Simulation summary

We ran LAK ΔSCF on r2SCAN geometries on a Zn atom (with a share of the trapped electrons; neighbours O at 1.97, 2.26, 2.29 and 2.47 Å; nearest metal In at 2.60 Å; 1.82 Å from the defect) at an O vacancy (charge 0; the missing O was bonded to 2 In, 1 Ga and 1 Zn; nearest metals Zn at 1.8 Å, In at 1.9 Å, In at 2.7 Å, Ga at 3.3 Å and Ga at 3.5 Å) in amorphous InGaZnO<sub>4</sub> quenched at 270 K/ps (remark: not checked against measurements; a learned potential made the glass; includes a lasting rearrangement of the glass) and found that its Zn 2p core-level binding energy shift relative to the Zn average in the defect-free film is 0.28 eV.
We ran r2SCAN ΔSCF on a Zn atom (with a share of the trapped electrons; neighbours O at 2.01, 2.04 and 2.08 Å; nearest metal Zn at 2.50 Å; 1.87 Å from the defect) at an O vacancy holding one H (charge -1; as H on metal; the missing O was bonded to 4 Zn; nearest metals Zn at 1.6 Å, Zn at 1.8 Å, Zn at 1.9 Å, Zn at 2.1 Å and Zn at 2.9 Å) in a-GaZnO (Ga:Zn = 1:2) (remark: not checked against measurements; a learned potential made the glass; it may ionize in a larger cell; metals trap two of the electrons, and in HSE06 such forms are almost never as stable as charge +1; without the cell's charged background, about 0.2 eV higher per unit of positive charge) and found that its Zn 2p core-level binding energy shift relative to the Zn average in the defect-free film is -0.27 eV.
We ran PBEsol ΔSCF on r2SCAN geometries on a Ru dopant on a Zn site in zincite (ZnO) (charge +2, atom: Zn with 3 O at 1.90 to 1.91 Å, 5.3 Å from the defect) (remark: such values missed their lab check, which had only other elements) and found that its Zn 2p core-level shift (CLS) referenced to the ideal bulk crystal is 1.32 eV.
When a Zn atom (neighbours O at 1.83, 1.84 and 2.00 Å; nearest metal Zn at 2.94 Å; 2.37 Å from the defect) at an O vacancy (charge +2; the missing O was bonded to 4 Zn; nearest metals Zn at 2.4 Å, Zn at 2.5 Å, Zn at 2.6 Å, Zn at 2.6 Å and Zn at 3.3 Å) in a-InZnO (In:Zn = 1:3) is calculated with LAK ΔSCF on r2SCAN geometries (remark: not checked against measurements; a learned potential made the glass; includes a lasting rearrangement of the glass; without the cell's charged background, about 0.2 eV higher per unit of positive charge), the Zn 2p core-level binding energy shift relative to the Zn average in the defect-free film is 0.48 eV.
When a Zn atom (neighbours O at 1.94, 1.98 and 2.11 Å; H at 1.63 Å; nearest metal Ga at 3.00 Å; 1.63 Å from the defect) at an O vacancy holding one H (charge -1; as H on metal; the missing O was bonded to 1 In, 1 Ga and 2 Zn; nearest metals Ga at 1.5 Å, Zn at 1.9 Å, Zn at 2.6 Å, In at 2.7 Å and Ga at 3.6 Å) in amorphous In-Ga-Zn oxide (In:Ga:Zn = 1:3:2) is calculated with HSE06 ΔSCF on r2SCAN geometries (remark: not checked against measurements; a learned potential made the glass; it may ionize in a larger cell; metals trap two of the electrons, and in HSE06 such forms are almost never as stable as charge +1; without the cell's charged background, about 0.2 eV higher per unit of positive charge), the Zn 2p core-level binding energy shift relative to the Zn average in the defect-free film is 0.08 eV.
When a Zn atom (neighbours O at 1.92, 1.93, 2.01 and 2.02 Å; nearest metal Zn at 2.83 Å; 2.23 Å from the defect) at interstitial H (charge +1; as a hydroxyl; nearest metals Zn at 2.2 Å, Ga at 2.4 Å, Zn at 2.4 Å, In at 2.6 Å and In at 2.8 Å) in amorphous In-Ga-Zn oxide (In:Ga:Zn = 2:1:1) is calculated with r2SCAN ΔSCF (remark: not checked against measurements; a learned potential made the glass; without the cell's charged background, about 0.2 eV higher per unit of positive charge), the Zn 2p core-level binding energy shift relative to the Zn average in the defect-free film is 0.21 eV.
We ran HSE06 ΔSCF on r2SCAN geometries on a Zn atom (neighbours O at 1.96, 1.98, 2.06 and 2.06 Å; nearest metal Zn at 3.08 Å; 2.13 Å from the defect) at an O vacancy (charge +2; the missing O was bonded to 1 In, 1 Ga and 2 Zn; nearest metals Zn at 1.7 Å, Zn at 2.1 Å, Ga at 2.3 Å, In at 2.7 Å and Zn at 3.1 Å) in a-In–Ga–Zn–O with cation ratio In:Ga:Zn = 1:1:4 (remark: not checked against measurements; a learned potential made the glass; without the cell's charged background, about 0.2 eV higher per unit of positive charge) and found that its Zn 2p core-level binding energy shift relative to the Zn average in the defect-free film is 0.59 eV.
When a Zn atom (neighbours O at 1.91, 1.94, 1.96 and 2.15 Å; nearest metal Ga at 2.90 Å; 3.14 Å from the defect) at an O vacancy (charge +2; the missing O was bonded to 3 Ga; nearest metals Ga at 2.0 Å, Ga at 2.1 Å, Ga at 2.2 Å, Zn at 2.7 Å and Zn at 3.1 Å) in a-In–Ga–Zn–O with cation ratio In:Ga:Zn = 1:2:1 is calculated with LAK ΔSCF on r2SCAN geometries (remark: not checked against measurements; a learned potential made the glass; without the cell's charged background, about 0.2 eV higher per unit of positive charge), the Zn 2p core-level binding energy shift relative to the Zn average in the defect-free film is -0.26 eV.
When a Zn atom (with a share of the trapped electrons; neighbours O at 1.95, 1.96 and 2.37 Å; nearest metal Zn at 2.58 Å; 3.72 Å from the defect) at an O vacancy holding one H (charge -1; as H on metal; the missing O was bonded to 2 Ga and 2 Zn; nearest metals Ga at 1.8 Å, Ga at 2.2 Å, Zn at 2.4 Å, Zn at 2.6 Å and Zn at 2.9 Å) in a-In–Ga–Zn–O with cation ratio In:Ga:Zn = 1:3:6 is calculated with r2SCAN ΔSCF (remark: not checked against measurements; a learned potential made the glass; metals trap two of the electrons, and in HSE06 such forms are almost never as stable as charge +1; without the cell's charged background, about 0.2 eV higher per unit of positive charge), the Zn 2p core-level binding energy shift relative to the Zn average in the defect-free film is 0.08 eV.
When a Zn atom (neighbours O at 1.91, 1.93, 1.98 and 2.03 Å; nearest metal In at 3.05 Å; 2.22 Å from the defect) at interstitial H (charge +1; as a hydroxyl; nearest metals Zn at 2.2 Å, In at 2.6 Å, In at 2.7 Å, In at 2.8 Å and In at 2.9 Å) in a-In–Ga–Zn–O with cation ratio In:Ga:Zn = 10:1:1 is calculated with HSE06 ΔSCF on r2SCAN geometries (remark: not checked against measurements; a learned potential made the glass; without the cell's charged background, about 0.2 eV higher per unit of positive charge), the Zn 2p core-level binding energy shift relative to the Zn average in the defect-free film is 0.12 eV.
We ran r2SCAN ΔSCF on a Zn atom (neighbours O at 1.92, 1.98 and 2.00 Å; H at 1.71 Å; nearest metal Zn at 2.85 Å; 1.71 Å from the defect) at an O vacancy holding one H (charge +1; as H on metal; the missing O was bonded to 4 Zn; nearest metals Zn at 1.8 Å, Zn at 1.8 Å, Zn at 2.4 Å, Zn at 2.9 Å and Zn at 3.1 Å) in amorphous In-Zn oxide (In:Zn = 1:5) (remark: not checked against measurements; a learned potential made the glass; without the cell's charged background, about 0.2 eV higher per unit of positive charge) and found that its Zn 2p core-level binding energy shift relative to the Zn average in the defect-free film is 0.03 eV.
When a Zn atom (with a share of the trapped electrons; neighbours O at 1.97, 1.97 and 2.03 Å; nearest metal In at 2.56 Å; 4.59 Å from the defect) at interstitial H (charge -1; as a hydroxyl; nearest metals Zn at 2.7 Å, In at 2.8 Å, In at 2.8 Å, In at 2.8 Å and Zn at 2.9 Å) in amorphous In-Ga-Zn oxide (In:Ga:Zn = 5:1:3) is calculated with LAK ΔSCF on r2SCAN geometries (remark: not checked against measurements; a learned potential made the glass; it may ionize in a larger cell; metals trap two of the electrons, and in HSE06 such forms are almost never as stable as charge +1; includes a lasting rearrangement of the glass; without the cell's charged background, about 0.2 eV higher per unit of positive charge), the Zn 2p core-level binding energy shift relative to the Zn average in the defect-free film is -0.15 eV.
We ran r2SCAN ΔSCF on a Zn atom (with a share of the trapped electrons; neighbours O at 1.99, 2.00 and 2.08 Å; nearest metal Ga at 2.39 Å; 1.59 Å from the defect) at an O vacancy (charge 0; the missing O was bonded to 1 Ga and 2 Zn; nearest metals Ga at 1.4 Å, Zn at 1.6 Å, Zn at 2.2 Å, Ga at 3.1 Å and Ga at 3.5 Å) in a-GaZnO (Ga:Zn = 1:1) (remark: not checked against measurements; a learned potential made the glass) and found that its Zn 2p core-level binding energy shift relative to the Zn average in the defect-free film is -0.22 eV.
When a Zn atom (neighbours O at 1.89, 1.94, 1.97 and 2.03 Å; nearest metal Zn at 2.88 Å) in a-In–Ga–Zn–O with cation ratio In:Ga:Zn = 4:1:1 (quenched structure 2, no defects) is calculated with LAK ΔSCF on r2SCAN geometries (remark: not checked against measurements; a learned potential made the glass), the Zn 2p core-level binding energy shift relative to the Zn average in the defect-free film is -0.35 eV.
We ran HSE06 ΔSCF on r2SCAN geometries on the nearest metal to an H on metal at an O vacancy holding two H (charge 0) in amorphous In-Ga-Zn oxide (In:Ga:Zn = 1:1:2) (remark: not checked against measurements; a learned potential made the glass; some sites include a lasting rearrangement of the glass) and found that its Zn 2p binding energy minus its mean over Zn atoms in the defect-free film, highest of 4 sites where the atom in question is Zn is 0.51 eV and its Zn 2p XPS BE shift variability between sites where the probed atom is Zn (1 SD, n = 4) is 0.48 eV.
We ran r2SCAN ΔSCF on a Zn atom (neighbours O at 1.96, 1.97, 2.03, 2.09 and 2.35 Å; nearest metal Zn at 2.95 Å; 2.41 Å from the defect) at interstitial H (charge +1; as a hydroxyl; nearest metals Zn at 2.2 Å, Zn at 2.4 Å, Zn at 2.5 Å, In at 2.6 Å and In at 2.7 Å) in a-InZnO (In:Zn = 1:1) (remark: not checked against measurements; a learned potential made the glass; includes a lasting rearrangement of the glass; without the cell's charged background, about 0.2 eV higher per unit of positive charge) and found that its Zn 2p core-level binding energy shift relative to the Zn average in the defect-free film is -0.21 eV.